Calculated properties

Calculations on SiH3SiH2* → SiH3* + SiH2* on Si-precovered (8.2 nm⁻²) Ru/Si-terminated CsCl-type RuSi(110) (slab cell with a surface area of 0.97 nm²) with harmonic transition-state theory on rev-vdW-DF2 (remark: this method missed its lab check on clean surfaces' barriers; a pose with a barely broken bond is lower; an adsorbed state may be short-lived) yield a log10 of the backward rate constant in s⁻¹ (300 °C, per site at unit coverages) of 1.6.

Calculations on Ru(chd)(CO)3* → Ru(cyclo[CH2CHCHCHCHCH])(CO)3* + H* on Ru(10-15) with 5.9 CO nm⁻² preadsorbed (1.69 nm² cell, chd: 1,3-cyclohexadiene) with harmonic transition-state theory on optB88-vdW//rev-vdW-DF2 (remark: the same calculation in rev-vdW-DF2 missed its lab check on clean surfaces' barriers; an adsorbate's ring lies on the surface, and has nearly left its metal; an adsorbed state may be short-lived; the barrier may be far too high, as the path may not begin at the reactant's lowest pose) yield a log10 of the backward rate constant in s⁻¹ (300 °C, per site at unit coverages) of -9.3.

Calculations on the splitting of surface-bound SiH2I2 into surface-bound SiH2I and I on the Co/Si-terminated (100) face of CoSi already carrying 3.4 CH2CHCH2 adsorbates per square nanometer (slab cell with a surface area of 1.17 nm²) with harmonic transition-state theory on r²SCAN+rVV10//rev-vdW-DF2 (remark: the same calculation in rev-vdW-DF2 missed its lab check on clean surfaces' barriers; the layer rearranges into a higher form than its reference, and a lower one may exist; the barrier may be too high, as the path starts above the reactants' lowest state; the slab's lower magnetic state isn't used) yield a log10 of the backward rate constant in s⁻¹ (300 °C, per site at unit coverages) of -3.0.

Calculations on the reaction HCOOH* → HCOO* + H* on Mo(110) precovered with 4.5 N(CH3)2 per nm² (1.12 nm² cell) with harmonic transition-state theory on rev-vdW-DF2 (remark: this method missed its lab check on clean surfaces' barriers; the layer rearranges into a higher form than its reference, and a lower one may exist; an adsorbed state may be short-lived; the barrier may be too high, as the path starts above the reactants' lowest state) yield a log10 of the backward rate constant in s⁻¹ (300 °C, per site at unit coverages) of 0.2.

Calculations on N2H4* → 2 NH2* on Cp-precovered Ir(111) (1.9 Cp/nm²) (slab cell with a surface area of 1.61 nm²) with harmonic transition-state theory on rev-vdW-DF2 (remark: this method missed its lab check on clean surfaces' barriers; the layer rearranges into a lower form than its reference; the layer has a lower arrangement that the search missed) yield a log10 of the backward rate constant in s⁻¹ (300 °C, per site at unit coverages) of 2.0.

Calculations on the reaction Si2H6* → SiH3SiH2* + H* on Si-terminated IrSi(011) (axes b < a < c) precovered with 4.4 PF3 per nm² (slab cell with a surface area of 1.57 nm²) with harmonic transition-state theory on RPBE//rev-vdW-DF2 (remark: the surface itself rearranges; a bond is so stretched that an adsorbate may be little more than its pieces; the saddle has no imaginary mode on a rigid slab) yield a log10 of the backward rate constant in s⁻¹ (300 °C, per site at unit coverages) of 13.1.

Calculations on adsorbed NiCl2 reacting with adsorbed H to give adsorbed NiCl plus adsorbed HCl on the Si-terminated (111) surface of NiSi2 precovered with 7.8 H per nm² (slab cell with a surface area of 1.15 nm²) with harmonic transition-state theory on rev-vdW-DF2 (remark: this method missed its lab check on clean surfaces' barriers; an adsorbed state may be short-lived; the layer rearranges into a higher form than its reference, and a lower one may exist) yield a log10 of the backward rate constant in s⁻¹ (300 °C, per site at unit coverages) of 5.2.

With harmonic transition-state theory on r²SCAN+rVV10//rev-vdW-DF2, we obtain for the surface reaction Si3H8_ad → SiH3SiHSiH3_ad + H_ad on Si-terminated NbSi2(10-12) in the presence of 6.5 coadsorbed Br per nm² (slab cell with a surface area of 1.53 nm²) (remark: the same calculation in rev-vdW-DF2 missed its lab check on clean surfaces' barriers; the surface itself rearranges; the layer rearranges into a higher form than its reference, and a lower one may exist; an adsorbed state may be short-lived; the barrier may be far too high, as the top wasn't joined to the reactant; getting through the layer probably has a higher barrier; no saddle, as the path falls straight to the products) a log10 of the backward rate constant in s⁻¹ (300 °C, per site at unit coverages) of 3.6.

With harmonic transition-state theory on r²SCAN+rVV10//rev-vdW-DF2, we obtain for the reaction O3* → O2* + O* on Rh(111) precovered with 1.3 hfac per nm² (1.57 nm² cell, hfac: hexafluoroacetylacetonate) (remark: the same calculation in rev-vdW-DF2 missed its lab check on clean surfaces' barriers; no saddle, as the path falls straight to the products; the slab's lower magnetic state isn't used; may be too fast, as any rise to the separated fragments isn't counted; a reactant or product has no intact minimum) a log10 of the backward rate constant in s⁻¹ (300 °C, per site at unit coverages) of -9.1.

Calculations on the reaction SiH4* + Cl* → SiH3* + HCl* on Si-terminated PtSi(011) (axes b < a < c) precovered with 6.3 Cl per nm² (1.58 nm² cell) with harmonic transition-state theory on RPBE//rev-vdW-DF2 (remark: the surface itself rearranges; only an estimate, as no saddle converged) yield a log10 of the backward rate constant in s⁻¹ (300 °C, per site at unit coverages) of -1.4.

With harmonic transition-state theory on optB88-vdW//rev-vdW-DF2, we obtain for the reaction W(cyclo[CCHCHCHCHCH])* → W* + cyclo[CCHCHCHCHCH]* on Si-terminated tetragonal WSi2(112) precovered with 14.5 Si per nm² (1.24 nm² cell) (remark: the same calculation in rev-vdW-DF2 missed its lab check on clean surfaces' barriers; an adsorbed state may be short-lived; the surface itself rearranges; the layer rearranges into a lower form than its reference; the search may have missed a lower arrangement of the layer) a log10 of the backward rate constant in s⁻¹ (300 °C, per site at unit coverages) of 4.2.

Calculations on H elimination from cyclo[CH2CH2CH2CH2CH2CH2]* to cyclo[CH2CH2CH2CH2CH2CH]* + H* on C49-TiSi2(021) with Si termination (axes a < c < b) with harmonic transition-state theory on RPBE//rev-vdW-DF2 yield a log10 of the backward rate constant in s⁻¹ (300 °C, per site at unit coverages) of -0.1 and a log10 of the reaction probability per collision from the gas (300 °C) of -19.5.

Calculations on the reaction Rh(C2H4)2* → Rh(C2H4)* + C2H4* on Al/Rh-terminated RhAl(110) precovered with 5.9 AlCl per nm² (1.01 nm² cell) with harmonic transition-state theory on RPBE//rev-vdW-DF2 (remark: an adsorbed state may be short-lived; the barrier may be too high, as the path starts above the reactants' lowest state; the layer rearranges into a higher form than its reference, and a lower one may exist; the barrier may be too low, as DFT didn't follow the whole path) yield a log10 of the backward rate constant in s⁻¹ (300 °C, per site at unit coverages) of -13.3.

With harmonic transition-state theory on r²SCAN+rVV10//rev-vdW-DF2, we obtain for *RuH2(PF3)2 → *RuH(PF3)2 + *H on the Al/Ru-terminated RuAl(110) facet (remark: the same calculation in rev-vdW-DF2 missed its lab check on barriers; the slab's lower magnetic state isn't used) a log10 of the backward rate constant in s⁻¹ (300 °C, per site at unit coverages) of 9.2.

With harmonic transition-state theory on RPBE//rev-vdW-DF2, we obtain for the elementary step Si3H8* ⟶ SiH3SiH2* + SiH3* on TaSi2(10-12) (Si termination) precovered with 7.9 CH3/nm² (slab cell with a surface area of 1.53 nm²) (remark: the surface itself rearranges; the layer rearranges into a higher form than its reference, and a lower one may exist; an adsorbed state may be short-lived; the layer has a lower arrangement that the search missed; counts from the reactant's rearranged layer; the top may be too high, as its layer is in a higher form than the reactant's; further bonds break past the saddle) a log10 of the backward rate constant in s⁻¹ (300 °C, per site at unit coverages) of -1.5.

With harmonic transition-state theory on rev-vdW-DF2, we obtain for the decomposition of SiI4* into SiI3* and I* over Ni/Si-terminated NiSi(010) (lattice constants ordered b < a < c) (remark: this method missed its lab check on barriers; an adsorbate has partly split; it probably has a faster way to split; an earlier saddle may be higher; a reactant or product has no intact minimum) a log10 of the backward rate constant in s⁻¹ (300 °C, per site at unit coverages) of 10.0.

With harmonic transition-state theory on optB88-vdW//rev-vdW-DF2, we obtain for the reaction BHBr2* → BBr2* + H* on W(110) (remark: the same calculation in rev-vdW-DF2 missed its lab check on barriers) a log10 of the backward rate constant in s⁻¹ (300 °C, per site at unit coverages) of 8.7.

With harmonic transition-state theory on r²SCAN+rVV10//rev-vdW-DF2, we obtain for the reaction Hf(MeCp)2* → Hf(cyclo[C(CH2)CHCHCHCH])(MeCp)* + H* on Si-terminated HfSi(210) (axes b < c < a) (remark: the same calculation in rev-vdW-DF2 missed its lab check on barriers; an adsorbate's ring lies on the surface, and has nearly left its metal; the barrier may be too low, as DFT didn't follow the whole path) a log10 of the backward rate constant in s⁻¹ (300 °C, per site at unit coverages) of 2.7.

Calculations on the reaction Ti(NH2)(HI)I2* → Ti(NH2)I2* + HI* on N/Ti-terminated TiN(100) with harmonic transition-state theory on r²SCAN+rVV10//rev-vdW-DF2 (remark: the same calculation in rev-vdW-DF2 missed its lab check on barriers; no saddle was found on the path) yield a log10 of the backward rate constant in s⁻¹ (300 °C, per site at unit coverages) of 13.1.

With harmonic transition-state theory on r²SCAN+rVV10//rev-vdW-DF2, we obtain for the reaction Si3H8* + Br* → SiH3SiH2SiH2* + HBr* on Si-terminated Mo3Si(110) precovered with 7.4 Br per nm² (1.35 nm² cell) (remark: the same calculation in rev-vdW-DF2 missed its lab check on clean surfaces' barriers; the barrier may be too high, as the path starts above the reactants' lowest state; the layer rearranges into a higher form than its reference, and a lower one may exist) a log10 of the backward rate constant in s⁻¹ (300 °C, per site at unit coverages) of -5.2.

Calculations on the reaction TaCp(CO)3* → TaCp(CO)2* + CO* on N-terminated ε-TaN(10-11) with harmonic transition-state theory on rev-vdW-DF2 (remark: this method missed its lab check on barriers; a pose with a barely broken bond is lower; the saddle has no imaginary mode on a rigid slab; an earlier saddle may be higher) yield a log10 of the backward rate constant in s⁻¹ (300 °C, per site at unit coverages) of 8.0.

With harmonic transition-state theory on RPBE//rev-vdW-DF2, we obtain for loss of the acetylacetonate ligand from Al(acac)(CH3)2* giving Al(CH3)2* + acac* on Cu(111) (acac: acetylacetonate) (remark: DFT didn't follow the whole path) a log10 of the backward rate constant in s⁻¹ (300 °C, per site at unit coverages) of 10.8 and a log10 of the reaction probability per collision from the gas (300 °C) of -25.7.

Calculations on *Si2H6 + *F → *SiH3SiH2 + *HF on tetragonal MoSi2(112), Si-terminated, with 14.5 F/nm² preadsorbed (slab cell with a surface area of 1.24 nm²) with harmonic transition-state theory on r²SCAN+rVV10//rev-vdW-DF2 (remark: the same calculation in rev-vdW-DF2 missed its lab check on clean surfaces' barriers; the surface itself rearranges; an adsorbed state may be short-lived; the layer rearranges into a higher form than its reference, and a lower one may exist; the layer has a lower arrangement that the search missed; the barrier may be too high, as the path starts above the reactants' lowest state; may include a further rebuilding of the surface) yield a log10 of the backward rate constant in s⁻¹ (300 °C, per site at unit coverages) of 1.9.

Calculations on the reaction NH* → H* + N* on Al/Co-terminated CoAl(110) precovered with 14.3 Al per nm² (slab cell with a surface area of 0.91 nm²) with harmonic transition-state theory on RPBE//rev-vdW-DF2 (remark: the surface itself rearranges) yield a log10 of the backward rate constant in s⁻¹ (300 °C, per site at unit coverages) of -2.6.